We ran PBE+D3(BJ) on hafnium titanium sulfide (Hf₃TiS₈) (P2/m, no. 10) and found that its calculated minimum direct energy gap is 0.485 eV.